Simulation summary

formula	symmetry	system	theory	remark	result
stannite Cu2ZnGeS4	I-42m	-	r2SCAN meta-GGA	-	lowest zone-center optical phonon frequency (negative if imaginary) 82.55 cm^-1; orientation-averaged phonon thermal conductivity at 300 K 9.402 W/m·K; κ_L (⊥ c, 300 K) 9.732 W/m·K; lattice thermal conductivity parallel to c (300 K) 8.743 W/m·K; lattice thermal conductivity (κ_xx + κ_yy + κ_zz)/3 at 300 K with one isotope per element 9.516 W/m·K
Ag1 Na1 Rb2 Se4 Ti1	C222	at 8 GPa	r²SCAN+D3(BJ)-ATM	without LO-TO splitting	ω_max(Γ) 383 cm^-1
tau-MnAl	P4/mmm	-0.8% biaxial strain in the (110) plane	r2SCAN meta-GGA	-	relative change in the (110) interplanar spacing 0.606 %
Ba2 O9 Sr1 Zr3	P3m1	on the lattice of Ba2SrTi3O9	GGA-PBEsol	-	mean NN distance 2.136 Å; average Zr-site bond length (6 nearest neighbors) 1.978 Å
NiAsSe	Pmn21	-	optPBE-vdW	-	E_form -0.28 eV/atom
Ca1 In1 Zn2	Fm-3m	-	AM05	-	near-Fermi-level density of states (DOS, window half-width ≈ 0.2 eV) 0.327 states/eV per atom
W2MoS6	Cm	+2.4% biaxial strain in the (001) plane, other dimensions held	r²SCAN+D3(BJ)	without LO-TO splitting	ω_max(Γ) 448 cm^-1
Al3 Ni2 Ru1	P4/mmm	-	GGA-PBEsol	-	volume 12.3 A^3/atom
Co1 Cu7	Fmmm	-	EAM (force field)	-	modulus of rigidity (Hill average) 51.34 GPa; Hill-averaged Young's modulus 136.5 GPa; max. Γ phonon freq. (computed cell) 285.4 cm^-1; ν (Hill average) 0.330; longitudinal wave speed c_L in a polycrystal 4.762 km/s; transverse wave speed c_T in a polycrystalline solid 2.401 km/s
O2 Se1	P2_12_12_1	-	HSE06 hybrid DFT	-	theoretical E_g 4.75 eV
CsNa2BiBr6	R3	+2.4% biaxial strain in the (0001) plane	GGA-PBEsol	-	static k value 8.7
Ag1 In2 Ni1 Pd1	P3m1	at 12 GPa	LAK	-	volume 17.7 A^3/atom
Ga1 In1 S1 Se2	Cc	-	GGA-PBEsol	-	lattice constant a 10.25 Å; unit cell dimension b 10.07 Å; unit-cell edge length c 7.468 Å; crystal density 4.149 g/cm³; mean NN distance 2.349 Å; conventional-cell β 128.9 °
Ga1 Mg1 P1	P4/nmm	-	r²SCAN+rVV10	-	near-Fermi-level density of states (DOS, window half-width ≈ 0.2 eV) 0.358 states/eV per atom
La4C4S3O	Cm	-	MACE-MPA-0+D3(BJ) (machine-learned potential)	-	bulk modulus B_0 74 GPa
D019 WCo3	P63/mmc	-1% biaxial strain in the (0001) plane	HSE06 hybrid DFT	-	near-Fermi-level density of states (DOS, window half-width ≈ 0.2 eV) 0.220 states/eV per atom; spin polarization P close to the Fermi level -23.92 %; maximum site-projected spin moment 1.165 μB
YTiNbIr2	I-4m2	-	GGA-PBEsol	-	lowest zone-center optical phonon frequency (negative if imaginary) 103.8 cm^-1; phonon-limited basal-plane resistivity at 300 K 20.62 μΩ·cm; c-axis electron-phonon resistivity at 300 K 35.95 μΩ·cm; e-ph coupling constant 0.304; electron mean free path at 300 K 6.355 nm
Ni1 Pd1 Zr4	P4/mmm	-	GGA-PBEsol	-	volume 18.7 A^3/atom
Be1 Cd3 N2 O1	P4/mmm	on the lattice of Ca3BeN2O	r2SCAN meta-GGA	-	mean NN distance 2.001 Å; d_avg (Cd site to first-shell neighbours) 2.459 Å
C2 Nb2 Ti1	Immm	-	r2SCAN meta-GGA	-	lattice constant a 3.140 Å; unit cell dimension b 4.395 Å; unit-cell edge length c 9.349 Å; crystal density 6.633 g/cm³; mean NN distance 2.158 Å
Y3GeSe2	C2/m	-	r²SCAN+SOC	-	near-Fermi-level density of states (DOS, window half-width ≈ 0.4 eV) 0.295 states/eV per atom
Pt2Mo-type VNi2	Immm	-0.8% biaxial strain in the (001) plane	optB88-vdW	-	theoretical E_g 0.00 eV
O1 S1 Y1	Cmce	-	GGA-PBEsol	-	theoretical min. direct gap 1.924 eV
Mg2 O4 Ti1	C2/m	-	RS-DDH	-	theoretical min. direct gap 5.074 eV